Q: What does r2SCAN+rVV10 give for the (110) Y3InSe6 surface (Cmc21)?
A: The specific surface energy is 0.6 J m⁻².

Q: What does r2SCAN, intrinsic part, bands filled at 300 K give for Hf2InC MAX phase?
A: The r²SCAN intrinsic SHC for a spin current polarized along its flow direction is 141 ħ/e S/cm and the intrinsic spin Hall conductivity calculated with r²SCAN is -359 ħ/e S/cm.

Task: estimate the r2SCAN meta-GGA result for Y2HgTe (Cmcm).
Answer: mean atomic volume 28 Å3/atom

Q: What does r2SCAN+rVV10 give for the (110) Rb2HfS4 surface (Pbca)?
A: The specific surface energy is 0.5 J m⁻².

Q: What does HSE06, with r2SCAN's spin-orbit correction give for GeO2 (Fdd2)?
A: The calculated energy gap of the photodiode's absorbing layer is 5.35 eV.

Task: estimate the Boltzmann transport at a constant relaxation time (r2SCAN's bands fitted to HSE06's, with spin-orbit coupling) result for Al2GeTe (I-42d) (temperature: 600, bands: hse06, doping: 19).
Answer: S (p = 10¹⁹ cm⁻³, T = 600 K, constant τ) 379 μV K⁻¹, conductivity mass of holes (p = 10¹⁹ cm⁻³, T = 600 K) 0.53 m0, p-type complexity factor Nv*K* at 600 K and p = 10¹⁹ cm⁻³ 2.4, power factor S²σ at optimal hole doping at 600 K for a relaxation time of 10 fs 32.8 μW/(cm K²), p-type PF_max (best axis, 600 K, τ = 10 fs) 34.3 μW/(cm K²) and ratio of the maximum p-type power factor along the best axis to the worst-axis power factor at the same carrier concentration and 600 K 1.2

Task: estimate the r2SCAN+rVV10 result for MgCd (Pmma).
Answer: current spin polarization P (majority minus minority) 0.00 %, rms Fermi velocity 11.57 10⁵ m/s, lowest plasma frequency ωp along any direction 6.10 eV, resistivity scaling figure of merit ρ0 × λ 13.3 10⁻¹⁶ Ω m², ρλ figure of merit along the optimum axis 11.5 10⁻¹⁶ Ω m² and highest ρλ among the transport axes 15.6 10⁻¹⁶ Ω m²

Task: estimate the HSE06 hybrid DFT result for cubic NiO.
Answer: phonon mean free path at 50% cumulative lattice thermal conductivity at room temperature (BTE, HSE06) 165.3 nm and 4-phonon to total scattering rate ratio τ_4ph⁻¹/τ_tot⁻¹ for heat-carrying modes at room temperature (HSE06) 10 %

Task: estimate the r2SCAN meta-GGA result for the (10-13) LaCrTeO6 surface (P-31c) (remark: may be polar).
Answer: specific surface energy 1.2 J m⁻²

Q: What does r2SCAN meta-GGA give for VTcAl (I4mm)?
A: The magnetic moment per atom is 0.0 μB/atom.

Q: What does r2SCAN+rVV10 give for Ti10Sn3Sb3 (P-62m)?
A: The mean atomic volume is 19 Å3/atom.

Q: What does r2SCAN+U give for double perovskite Ba2MnMoO6?
A: The elastic shear modulus is 68 GPa and the Young's modulus of elasticity is 175 GPa.

Task: estimate the r2SCAN+U result for K2NiO2 (I4/mmm) (remark: without scattering by spins).
Answer: BTE-calculated LTC along the a axis at room temperature using r2SCAN+U 3.26 W m-1 K-1, lattice thermal conductivity along the b axis at room temperature (BTE, r2SCAN+U) 3.26 W m-1 K-1, r²SCAN+U Boltzmann transport lattice thermal conductivity κ_lat along [001] at room temperature 4.81 W m-1 K-1, r2SCAN+U Boltzmann-transport lattice thermal conductivity κl along the highest-κ direction at room temperature 4.81 W m-1 K-1 and orientation-averaged κph at room temperature with all elements monoisotopic (Boltzmann transport, r2SCAN with a Hubbard U correction) 3.81 W m-1 K-1

Task: estimate the HSE06, on the structure from r2SCAN result for Gd3GaO6 (Cmc21).
Answer: HSE06 electronic dielectric constant 3.81

Task: estimate the HSE06 hybrid DFT result for tetragonal CaTiO3 (I4/mcm).
Answer: ΔEf -3.3 eV atom⁻¹
Experiment gives CaTiO3 (monoclinic) a formation enthalpy of -1662 kJ/mol.

Q: What does r2SCAN meta-GGA give for Ra2BaO3 (P-3m1)?
A: The mean atomic volume is 23 Å3/atom.

Task: estimate the r2SCAN meta-GGA result for the (0001) RaGa2O4 surface (P63).
Answer: specific surface energy 0.9 J m⁻²

Task: estimate the Boltzmann equation in r2SCAN result for chalcopyrite MgSiAs2.
Answer: r2SCAN BTE coherent share of κ_lat at room temperature 0.59 %, κL,max/κL,min at room temperature (r2SCAN, BTE) 1.01, lattice contribution to the thermal conductivity along the least conducting axis at room temperature, calculated by solving the BTE with the r²SCAN functional 21.06 W m-1 K-1, average frequency-normalised phonon broadening at room temperature at the r2SCAN level 0.5 % and average κL at room temperature (BTE, r2SCAN) 21.16 W m-1 K-1

Q: What does Eliashberg theory (on r2SCAN's linear response, with PBEsol's spin-orbit correction) give for Hf2N (Pnnm)?
A: The electronic heat capacity coefficient calculated with r2SCAN, after any correction for spin-orbit interaction is 3.68 mJ/(mol K²), the Tc (anisotropic Eliashberg, r2SCAN, any SOC correction included) is 0.5 K, the electron-phonon coupling constant is 0.40, the isotropic Migdal–Eliashberg critical temperature is 0.4 K, the intrinsic London penetration depth from r²SCAN, with any correction for spin-orbit coupling is 60 nm and the ξ_clean (r²SCAN, incl. spin-orbit coupling correction, if any) is 1329 nm.

Q: What does r2SCAN meta-GGA give for Rb2GeTeO6 (R3)?
A: The ΔEf is -1.6 eV atom⁻¹.

Task: estimate the r2SCAN meta-GGA result for the (100) SrTi2O5 surface (C2).
Answer: specific surface energy 0.9 J m⁻²

Q: What does r2SCAN meta-GGA give for Tl2CuAsO4 (P21)?
A: The ΔEf is -1.1 eV atom⁻¹.

Q: What does strained cells' levels (r2SCAN, without spin-orbit coupling) give for Sr3Ga2O6 (I4/mmm)?
A: The deformation potential constant E1 for electrons is 4.1 eV.

Q: What does r2SCAN meta-GGA give for the (112) surface of Fe8Ga2Sn (C2/m)?
A: The specific surface energy is 1.7 J m⁻².